Computed values

a free-standing (011) film of 8 cation layers cut from polar orthorhombic (Pca21) HfO2, polar axis c, with 2 × (OH⁻ added on the positive face and H⁺ added on the negative face) per 37 Å² cell; LDA on r2SCAN+rVV10 geometries (remark: not checked against measurements; includes the effect of the field from its faces' net charge; it may have no barrier to the lower form; rough, as the bare film leaves this phase; only metastable); energy change from the bare film (per pair of charges put on the faces, taking up H2O, negative if favorable) -1.285 eV
AlN(10-10) with adsorbed NH2 (one per top Al) and H (one per top N), reaction N-H* + ZnEt2 → N-ZnEt* + C2H6 (first ligand exchange), 0.93 nm² simulation cell; ωB97M-V//r2SCAN+rVV10 (remark: r2SCAN+rVV10 missed its lab check on barriers); activation barrier (from the adsorbed state) 0.71 eV; transition-state energy (relative to the separated reactants) -0.06 eV; reverse barrier (from the adsorbed products) 1.78 eV; overall barrier (largest rise from any state to a later one, desorption included) 0.71 eV
otherwise hydrogen-terminated Si(001) 2x1 surface, reaction SiH2Cl2(g) → SiH2Cl* + Cl* (dissociative adsorption; SiH2Cl goes to the C atom and Cl to the Si atom) at the two atoms of one dimer (bare Si and bare C), 2.36 nm² simulation cell; rev-vdW-DF2//r2SCAN+rVV10 (remark: not checked against measurements); adsorption energy before reaction (negative if bound) -0.40 eV; reaction energy (from the separated reactants to the product) -2.17 eV
8-formula-unit SrTiO3 perovskite supercell with 6 Ca substituted for Sr, one SQS supercell relaxed to zero stress, P42mc symmetry; PBEsol (remark: not checked against measurements); lowest zone-center optical phonon (40-atom cell, no LO-TO splitting) 81 cm-1; highest zone-center optical phonon (40-atom cell, no LO-TO splitting) 809 cm-1
elementary step C2H2* → CHC* + H* at the Al/Ir-terminated (110) surface of IrAl; rev-vdW-DF2 (remark: not checked against measurements); reaction energy (each species adsorbed separately) 0.52 eV
gas-phase reaction Si(CH3)3(OCH3) + SiH(NH2)3 → SiH(CH3)3 + Si(NH2)3(OCH3), second reactant: a molecular model of a hydride on nitride; surface modeled: silicon nitride; transition-state theory with Eckart tunneling on ωB97M-V//ωB97X-D3(BJ) (remark: not checked against measurements); log10 of the rate constant in cm³ molecule⁻¹ s⁻¹ (100 °C, high-pressure limit) -31.5; log10 of the rate constant in cm³ molecule⁻¹ s⁻¹ (200 °C, high-pressure limit) -28.3; log10 of the rate constant in cm³ molecule⁻¹ s⁻¹ (300 °C, high-pressure limit) -26.2; log10 of the rate constant in cm³ molecule⁻¹ s⁻¹ (400 °C, high-pressure limit) -24.7
bare Ru(0001), Ga atom (in C2H6Ga; bonded to 2 C, and to 3 Ru of the surface) of the adsorbed product of the step GaMe3 → GaMe2* + Me*, coverage 0.99 per nm²; RPBE ΔSCF on r2SCAN+rVV10 geometries (remark: not checked against measurements; the product may have lower forms); core-level Ga 2p3/2 binding-energy shift (relative to Ga bonded to 3 C in gaseous GaMe3, after adding the adsorbate-free surface's work function) -2.11 eV
Nd-substituted polar orthorhombic ZrO2 with Nd on 6.25% of cation sites and 1.56% of the O sites vacant to compensate it, fully relaxed, single Zr30Nd2O63 SQS; r2SCAN+rVV10; density 6.073 g/cm³; effective polar phonon frequency 294 cm-1
hydrogenated amorphous carbon (a-C:H) with 36% H (modelled as C96H54), reaction C=C + H2O → C(OH)-CH of one molecule with one C=C bond, at one 1.34 Å bond picked as typical, with the attacked C bonded to 1 H and 2 C, and the double bond's other C to 3 C at angles of 117° and 126° to the bond; PBE0-D3(BJ) on r2SCAN+rVV10 geometries (remark: the glass is a bond-switching model); computed gap of the cell at Γ (before the molecule comes) 3.67 eV; computed gap of the cell at Γ (with the molecule beside it, before it reacts) 3.81 eV; computed gap of the cell at Γ (at the transition state) 3.28 eV; computed gap of the cell at Γ (in the product) 3.71 eV
gas-phase ion-pair formation e⁻ + nBuNH2 → nBu⁺ (rearranged) + NH2⁻ + e⁻, parent molecule: butylamine; r2SCAN-D4//ωB97X-D3(BJ) (remark: not checked against measurements); thermochemical threshold energy at 0 K 9.82 eV
GaN, defect pair of hydrogen in an interstitial position and a nitrogen vacancy defect, q = 0; r2SCAN (remark: such values missed their lab check); initial-state N 1s binding-energy shift from the perfect crystal (mean over 4 atoms 2.9 Å from the defect's centre) 0.05 eV; initial-state N 1s binding-energy shift from the perfect crystal (one atom 3.1 Å from the defect's centre) 0.12 eV; initial-state N 1s binding-energy shift from the perfect crystal (mean over 2 atoms 3.2 Å from the defect's centre) 0.28 eV; initial-state N 1s binding-energy shift from the perfect crystal (mean over 2 atoms 3.3 Å from the defect's centre) 0.06 eV; initial-state N 1s binding-energy shift from the perfect crystal (mean over 2 atoms 3.7 Å from the defect's centre) -0.16 eV; initial-state N 1s binding-energy shift from the perfect crystal (one atom 3.9 Å from the defect's centre) -0.30 eV
one-atom-thick Ag film lattice-matched to Pt(111); RPBE (remark: the added element's arrangement is assumed); work function 4.47 eV